Calculated properties

crystal  symmetry  case  theory  remark  result
(110)-oriented CuCl surface  -  ligand transfer Cl* + Zn(C2H5)2 → C2H5* + ZnCl(C2H5), which hands C2H5 to a top Cu atom (originally bonded to 3 Cl), simulation cell with a 1.60 nm² cross-section parallel to the surface  r2SCAN+rVV10  the saddle may be that of another motion; the whole slab distorted, so it may not be the real surface  change in zero-point energy from the adsorbed state to the transition state -0.01 eV; zero-point contribution to the energy of the transition state above the separated reactants -0.01 eV
vacant O site in amorphous In–Zn oxide (In:Zn = 5:1)  -  per-site values, averaged  DD-PBE0  a learned potential made the glass; not checked against measurements; some of its traps are shallow in r2SCAN, and may ionise in a larger cell; leaves out sites that trap nothing; at some sites another trap is over 1 eV lower  E_CBM - E(2+/0) -0.38 eV
Ge(100)-(2×1):Cl (one Cl per dimer atom) with 18.8 O per nm² adsorbed  -  reaction O(g) → O(surface), simulation cell with a 1.28 nm² cross-section parallel to the surface  rev-vdW-DF2//r2SCAN+rVV10  r2SCAN+rVV10 missed its lab check on metals; a rebuilt layer, which a real surface needn't reach  cumulative average reaction energy up to this coverage, starting from zero -5.47 eV
Sc–O bond-breaking reaction between OH⁻ and Sc(OH)2(H2O)-OSi(OH)3 (scandium silicate in the cluster approximation) under aqueous conditions  -  explicit solvation by 3 extra waters, 1 molar etchant, hydrolytic mechanism  PBE0-D3(BJ)/SMD//B3LYP-D4  this method missed its lab check; includes the metal's uptake of water; the metal may hold too few waters; forms with a further bridge, which can be much lower, were left out  ΔGRC relative to isolated reactants (T = 25 °C) -62.5 kJ mol⁻¹; ΔG‡ (Sc–O cleavage, 25 °C, vs. separated reactants) -21.6 kJ mol⁻¹; relative Gibbs energy of the post-reaction complex (25 °C, separated reactants as zero) -45.9 kJ mol⁻¹
decomposition of AlH(CH3)2* to AlH(CH3)* + CH3* on the (110) face of IrAl terminated by both aluminum and iridium and carrying 3.9 Al adatoms per square nanometer  -  1.02 nm² of surface per periodic cell  harmonic transition-state theory on rev-vdW-DF2  this method missed its lab check on clean surfaces' barriers; it may split as it lands; the saddle is mainly another motion than the bond's breaking  log10 kf(200 °C) in s⁻¹ 5.6; log10 kf(300 °C) in s⁻¹ 6.8; log10 kf(400 °C) in s⁻¹ 7.6
Mo(110) with half a monolayer of O adsorbed at three-fold hollows in a (2×1) pattern  -  O atom (in C11H19O2; bonded to C, and to 2 Mo of the surface; one of 2 alike) of reacted 2,2,6,6-tetramethyl-3,5-heptanedione (enol) (split into C11H19O2 (on Mo) and H (on O)), coverage 0.55 × 10¹⁴ cm⁻²  r2SCAN ΔSCF on r2SCAN+rVV10 geometries  its lab check passed, but had no case like this; other products may be lower  O 1s binding energy (referenced to the Fermi level, calibrated to one measured line) 532.17 eV
HO2⁻-mediated Ge–Ge bond oxidation of the Ge model cluster Ge(OH)2F–GeH3 in water  -  explicit solvation by 3 extra waters, 1 molar etchant, oxidation in more than one elementary step  ωB97M-V/SMD//B3LYP-D4  this method missed its lab check; probably too high, as this functional overestimates saddles with a long O-O bond; ωB97M-V's barriers for Ge and SiGe are far above those from measured etch rates  gas-phase electronic component of the free-energy barrier at 25 °C 96.8 kJ mol⁻¹; continuum solvation term of the activation Gibbs energy ΔG‡ at 25 °C -4.7 kJ mol⁻¹; ZPE contribution to ΔG‡ at 25 °C -7.9 kJ mol⁻¹; thermal enthalpy correction to ΔG‡ (excluding ZPE) at 25 °C 0.8 kJ mol⁻¹; activation entropy term −TΔS‡ at 25 °C -2.6 kJ mol⁻¹
hydroxylated (-111) facet of m-HfO2 bearing 2.3 terminal and 2.3 bridging OH groups plus 2.3 adsorbed H2O per nm²  -  surface O atom (bonded to 2 H and Hf; donating an H bond to F; 0.2 Å above the adsorbate-free surface's top heavy atom) beside reacted HF (split into F (on Hf) and H (on O)), coverage 0.76 × 10¹⁴ cm⁻²  r2SCAN+rVV10  other products may be lower  d_min(O–H) 0.97 angstrom; O-H bond length (max) 0.99 angstrom; r(O-Hf) 2.29 angstrom; H···F distance of the donated hydrogen bond 1.69 angstrom
reaction Ru(chd)(CO)3* → Ru(chd)(CO)2* + CO* on Ru(10-15) precovered with 5.9 O per nm²  -  1.69 nm² cell, chd: 1,3-cyclohexadiene  rev-vdW-DF2  this method missed its lab check on clean surfaces' barriers; a ligand is bound by another atom than usual; the layer rearranges into a higher form than its reference, and a lower one may exist; an adsorbed state may be short-lived; the search may have missed a lower arrangement of the layer  activation energy from the adsorbed reactant 0.06 eV
isolated slab with 8 metal-atom layers built from bulk P21/c Hf0.5Zr0.5O2 in the (-111) orientation  -  alternately stacked Hf and Zr planes, 2 F replacing one O at a coverage of 4 substitution(s) per 44 Å² cell on each face  r2SCAN on r2SCAN+rVV10 geometries  not checked against measurements  abs(E_vac(top face) − E_vac(bottom face)) 0.01 eV
one H adatom on adsorbate-free wurtzite ZnO(10-10)  -  -  r2SCAN+rVV10  may depend on the cell and k-mesh  shortest adatom–O bond length at the global-minimum site 0.97 angstrom; zad − z_top(clean) at the lowest-energy site 0.95 angstrom; Bader partial charge at the energetically preferred site 0.58 e; absolute value of the Hirshfeld-projected spin moment on the adatom, most stable site 0.01 Bohr magnetons
reactant complex of the gas-phase oxidative addition Rh(EtCp)(CO) + SiH2Cl2 → Rh(SiH2Cl)(EtCp)Cl(CO)  -  singlet state  ωB97X-D3(BJ)  -  r(Si–Cl) of the scissile bond 2.08 angstrom; silicon-chlorine bond order from Mayer analysis for the bond that the reaction breaks 1.00; Rh-Si bond distance (bond that forms during the reaction) 3.12 angstrom; MBO of the Rh–Si bond that forms in the reaction 0.11; Rh-Cl bond distance (bond that forms during the reaction) 2.43 angstrom; MBO of the Rh–Cl bond that forms in the reaction 0.39
2-atom iridium cluster supported on fluorinated α-Al2O3(0001) at a bridging fluorine coverage of 15.3 nm⁻²  -  before reaction with the surface  PBEsol  the same calculation in r2SCAN+rVV10 missed its lab check  energy of the non-flat (heaped or upright) geometry referenced to the flat-lying geometry -0.17 eV
reaction Mo((CH3)3CN)2(N(CH3)2)2* → Mo(CH3C(CH2)(CH3)N)((CH3)3CN)(N(CH3)2)2* + H* on Si-terminated tetragonal MoSi2(112) precovered with 4.8 H per nm²  -  1.65 nm² of surface per periodic cell  RPBE//rev-vdW-DF2  the reactant is unbound in this method, so this means little  activation energy from the adsorbed reactant 1.93 eV
wurtzite GaN  P63mc  Fe on Ga's site next to P on N's site, charge +1, spin 2, about C3v symmetry, nucleus: Ga with 3 N at 1.92 to 1.93 Å and 1 P at 2.26 Å, 3.71 Å from the atom with the most spin, mean of 3 alike  HSE06  may be spin-contaminated; the isotropic part lacks core polarization  isotropic hf interaction constant a of ⁶⁹Ga 8.43 MHz; ⁶⁹Ga anisotropic hyperfine parameter b (A∥ = a + 2b) 1.21 MHz
(111) face of bare aluminum  -  ordered monolayer of the alcohol C4H10O (R-OH → RO* + ½ H2, R = butyl), Γ = 4.15 molecules nm⁻², 2/cell  rev-vdW-DF2  this kind of calculation missed its lab check  film thickness from the topmost atom of the uncoated substrate to the topmost atom of the monolayer, ignoring hydrogen 5.7 angstrom